- RbCaCl$_{3}$ [P4/mbm], (101)-oriented surface, 8.7 Å thick: hybrid DFT (HSE06) surface energy σ 0.29 J/m²
- geikielite (MgTiO$_{3}$) [R-3], sodium dopant on a magnesium site (Na$_{\mathrm{Mg}}$), 1/8 substitution: DFT (r2SCAN) energy of substitution 4.77 eV
- Ti$_{4}$Ru$_{5}$Sn [P4/mmm], (110)-oriented surface, 8.7 Å thick: DFT (PBEsol) work function φ 4.57 eV
- TiMn$_{2}$Sb [Fm-3m], (110)-oriented surface, 8.5 Å thick: vdW-DF2 (remark: doubtful) mean density of states in a window of roughly ±0.2 eV centred on E$_{F}$ 0.744 states/eV per atom, spin polarization P close to the Fermi level -37.90 %, maximum atom-resolved spin moment 2.219 Bohr magnetons
- LaCu$_{4}$AsP$_{2}$ [P4/nmm], neutral vacant lanthanum site (Va$_{\mathrm{La}}$), 32-atom host supercell: DFT (r2SCAN) mean outward relaxation of the nearest neighbours around the defect -0.062 Å, maximum displacement of a host atom from its unrelaxed position 0.216 Å
- PbSnSTe [P-1], arsenic dopant on a tellurium site (As$_{\mathrm{Te}}$) (next to 4 Pb and 2 Sn), 1/8 substitution: r2SCAN-L theoretical HOMO-LUMO energy gap ΔE$_{HL}$ 0.000 eV
- Hg$_{2}$Zn$_{5}$Se$_{2}$Te$_{5}$ [P1]: hybrid DFT (HSE06) theoretical largest gap near E$_{F}$ 1.138 eV, theoretical HOMO-LUMO energy gap ΔE$_{HL}$ 1.138 eV
- Mg9Si5 [P63/m], Al substituting for Si (site 2 of 3), 1 in 10: PBEsol+D3 mean density of states in a window of roughly ±0.4 eV centred on E$_{F}$ 0.217 states/eV per atom
- Zr$_{2}$AuAl$_{2}$ [P4/mbm], silver dopant on a gold site (Ag$_{\mathrm{Au}}$), 1/8 substitution: DFT (r2SCAN) energy of substitution 1.20 eV
- MnCo$_{4}$ [I4/m], (100)-oriented surface, 8.2 Å thick: DFT (PBEsol) magnetization M 1.77 Bohr magnetons per atom
- Al$_{5}$P$_{2}$As$_{2}$Sb [Cm]: hybrid DFT (HSE06) smallest interatomic separation 2.377 Å
- anatase TiO$_{2}$, silver dopant on a titanium site (Ag$_{\mathrm{Ti}}$), 1/10 substitution: DFT-LDA total spin magnetic moment of the cell 0.999 Bohr magnetons, maximum atom-resolved spin moment 0.301 Bohr magnetons
- Mg$_{4}$LaCu [P-62m]: r2SCAN+SOC mean density of states in a window of roughly ±0.4 eV centred on E$_{F}$ 0.619 states/eV per atom
- Sr$_{2}$IrO$_{3}$, (100) film, ~7 Å thick, indexed on the ordered crystal's axes, outermost Ir replaced by Cu: DFT (PBEsol) theoretical VBM–CBM gap 0.00 eV
- Bi$_{2}$STeI$_{2}$ [Pm], sheet, 3-layer: rVV10 direction-averaged hole mass m$_{h}$ (harmonic mean) 1.051 m_0
- Hf4GaSnN2 [P-6m2], (11-20) surface, 6.4 Å film: DFT (r2SCAN) work function φ 3.65 eV
- Ag4Zn4AlGa3Te12 [P1]: DFT (r2SCAN) enthalpy of formation -0.41 eV/atom
- Ba$_{2}$SrAu$_{6}$ [P-31m], neutral vacant barium site (Va$_{\mathrm{Ba}}$), pure-element reservoirs, 27-atom supercell: r2SCAN+D4 formation enthalpy 3.69 eV
- Hf2TaNbGe2 [Immm]: DFT (r2SCAN) unit-cell parameter a 3.827 Å, cell length b 3.875 Å, c-axis lattice parameter 14.75 Å
- Y4Sc3InN8 [R3m], neutral Cu interstitial, 48-atom cell, from the pure elements: MACE-MPA-0 (machine-learned potential) formation enthalpy 3.73 eV
- SnGe$_{2}$ [I4$_{1}$/amd], (001)-oriented surface, H-terminated 9.0 Å slab: DFT-LDA IP 4.39 eV
- Mn$_{3}$CrAl$_{4}$B$_{4}$ [Cm]: DFT (PBEsol) average bond length from Mn to its 6 closest atoms 2.108 Å, average bond length from Cr to its 6 closest atoms 2.108 Å
- CaIr$_{2}$Al$_{9}$ [P6/mmm]: DFT (r2SCAN) enthalpy of formation -0.56 eV/atom
- TiIrSi [Pnma]: DFT (r2SCAN) mean density of states in a window of roughly ±0.4 eV centred on E$_{F}$ 0.609 states/eV per atom
- ZrNi$_{2}$Cu [I4/mmm], neutral antisite zirconium on the nickel sublattice (Zr$_{\mathrm{Ni}}$), pure-element reservoirs, 32-atom supercell: SOGGA (remark: doubtful: it includes the strain energy of another functional's geometry) formation enthalpy 1.70 eV
- Y$_{4}$N$_{2}$Te$_{3}$ [C2/m], (010)-oriented surface, 8.1 Å thick: HSEsol theoretical direct gap E$_{g}$,dir 1.938 eV
- Nb$_{3}$Mo$_{3}$CoCu [R3]: DFT (r2SCAN) unit-cell parameter a 7.036 Å, c-axis lattice parameter 8.645 Å
- SnGeSi4 [I-4m2], neutral Ge-on-Sn antisite, 30-atom cell, from the pure elements: N12 (remark: doubtful: it includes the strain energy of another functional's geometry) formation enthalpy -0.22 eV
- Ti$_{2}$Sn [Cmcm], (001)-oriented surface, 4.4 Å thick: hybrid DFT (HSE06) (remark: doubtful: it includes the strain energy of another functional's geometry) surface energy σ 1.73 J/m²
- zinc blende ZnPo, (110)-oriented surface, 6.7 Å thick: hybrid DFT (HSE06) theoretical direct gap E$_{g}$,dir 1.699 eV
- ZnGa$_{2}$SnN$_{4}$ [Pmm2]: DFT (PBEsol) VRH shear modulus G 80.11 GPa, isotropic Young's modulus in the Voigt–Reuss–Hill (VRH) scheme 206.2 GPa, Voigt-Reuss-Hill Poisson ratio ν$_{VRH}$ 0.287, aggregate compressional wave velocity V$_{P}$ 6.500 km/s, transverse sound velocity v$_{t}$ of the polycrystalline aggregate 3.553 km/s, θ$_{D}$ from elastic constants 509.4 K
- NaLuSe$_{2}$ [R-3m], (11-20)-oriented surface, 8.0 Å thick: sX-LDA EA 2.95 eV